Computed values

gaseous IF3, name: iodine trifluoride; ωB97X-D3(BJ); Hirshfeld charge on I 0.67 e; minimum Hirshfeld charge on a single F atom -0.26 e; most positive fluorine Hirshfeld atomic charge -0.15 e
amorphous SiO2 with a methylated surface, used as a model of SiOCH, having 2.8 Si-CH3 and 1.4 OH per square nanometer, reaction acetone → C3H6O(CH3)* (in which the surface's Si-C bond parts, with what it took from the surface in brackets), 1.45 nm² supercell, gas pressure 10 Pa; transition-state theory on rev-vdW-DF2//r2SCAN+rVV10 (remark: this method missed its lab check on sticking probabilities; one patch of a glass that a learned potential made; the slab may have a lower form; with estimated vibrations); base-10 logarithm of the per-site net rate in s⁻¹ at 150 °C, assuming no competing reactions -26.6; base-10 logarithm of the per-site net rate in s⁻¹ at 250 °C, assuming no competing reactions -21.6; base-10 logarithm of the per-site net rate in s⁻¹ at 350 °C, assuming no competing reactions -18.2; base-10 logarithm of the per-site net rate in s⁻¹ at 450 °C, assuming no competing reactions -15.7
a-In–Ga–Zn–O with cation ratio In:Ga:Zn = 5:1:3, O atom (bonded to 2 In and 1 Ga; 2.63 Å from the defect) at an O vacancy (charge +2; the missing O was bonded to 4 In; nearest metals In at 2.2 Å, In at 2.4 Å, In at 2.4 Å, In at 2.4 Å and Zn at 3.6 Å); LAK on r2SCAN geometries (remark: such values missed their lab check; a learned potential made the glass); C_Q (e²qQ/h) of ¹⁷O 5.26 MHz
gas-phase dissociative electron attachment e⁻ + SiEt4 → SiEt3⁻ + C2H5; B2GP-PLYP-D3(BJ)//ωB97X-D3(BJ) (remark: not checked against measurements); 0 K thermochemical threshold energy 2.78 eV
reaction Ru(cymene)(chd)* + O* → Ru(cyclo[C(CH(CH3)2)CHCHC(CH2)CHCH])(chd)* + OH* on Ru(0001), chd: 1,3-cyclohexadiene, cymene: p-cymene; harmonic transition-state theory on rev-vdW-DF2 (remark: this method missed its lab check on barriers); log10 of the forward rate coefficient in s⁻¹ per surface site at 200 °C, for unit coverages of the reactants -0.4; log10 of the forward rate coefficient in s⁻¹ per surface site at 300 °C, for unit coverages of the reactants 2.0; log10 of the forward rate coefficient in s⁻¹ per surface site at 400 °C, for unit coverages of the reactants 3.6; common logarithm of the rate constant of the back reaction in s⁻¹ per site, at 300 °C and unit coverages -16.7
gas-phase ion-pair dissociation e⁻ + ZrCl2Br → ZrClBr⁺ + Cl⁻ + e⁻; r2SCAN-D4//ωB97X-D3(BJ) (remark: not checked against measurements); 0 K thermochemical threshold energy 8.85 eV
B-substituted Al0.67Sc0.33N in the layered hexagonal phase, kept flat, with B at 8.33% cation-site occupancy, -2% biaxial strain relative to the wurtzite phase's (0001) plane, one Al28Sc16B4N48 SQS cell; r2SCAN+rVV10; V per cation 20.81 Å³; unit-cell c/a ratio 1.494; σ_∥ (mean in-plane stress, tensile positive) -23.1 GPa
gaseous GeBrI2, name: bromodiiodogermyl radical; binary-encounter-Bethe (BEB) theory on Hartree-Fock orbitals with an ωB97M-V threshold (remark: not checked against measurements); rate coefficient for ionization by electron impact (Maxwell–Boltzmann distribution, k_BT_e = 2 eV) 7.8e-16 m³/s; rate coefficient for ionization by electron impact (Maxwell–Boltzmann distribution, k_BT_e = 3 eV) 5.8e-15 m³/s; rate coefficient for ionization by electron impact (Maxwell–Boltzmann distribution, k_BT_e = 5 eV) 3.4e-14 m³/s; rate coefficient for ionization by electron impact (Maxwell–Boltzmann distribution, k_BT_e = 10 eV) 1.5e-13 m³/s
m-Hf0.5Zr0.5O2 (-111) slab in vacuum (P21/c, 5 cation layers), Hf and Zr occupying alternate planes, -3% equibiaxial strain, adsorbate-free; r2SCAN+rVV10 (remark: not checked against measurements); ECoN in cation layer 1 (numbered from the side with the higher vacuum level) 5.9; ECoN in cation layer 2 (numbered from the side with the higher vacuum level) 6.8; ECoN in cation layer 3 (numbered from the side with the higher vacuum level) 6.8; ECoN in cation layer 4 (numbered from the side with the higher vacuum level) 6.8; ECoN in cation layer 5 (numbered from the side with the higher vacuum level) 5.9
one adsorbed Rh atom at an A-type step (square microfacet) of Rh(111) with an alternating Rh–Co step edge; transition-state theory on r2SCAN+rVV10 with PBEsol's prefactor (remark: this method missed its lab check on barriers; the added element's arrangement is assumed); hopping rate per path along the step edge, at its foot, at 25 °C 0.19 s⁻¹; hopping rate per path along the step edge, at its foot, at 100 °C 98 s⁻¹; hopping rate per path along the step edge, at its foot, at 250 °C 120000 s⁻¹; hopping rate per path along the step edge, at its foot, at 400 °C 6.4e+06 s⁻¹
a-In–Ga–Zn–O with cation ratio In:Ga:Zn = 4:2:3, In atom (bonded to 6 O at 2.10 to 2.39 Å), no defects, quench #4; HSE06 on r2SCAN geometries (remark: such values missed their lab check, which had only other elements; a learned potential made the glass); ¹¹⁵In quadrupole coupling C_Q (eQV_zz/h) -159 MHz
gaseous P(SH)3, name: tris(sulfanyl)phosphine; ωB97M-V//ωB97X-D3(BJ); P 3p component of the MO hosting the attached electron after dissociation of the anion 58 %; S 3p component of the MO hosting the attached electron after dissociation of the anion 39 %; excess-electron orbital RMS radius, dissociated anion 2.0 Å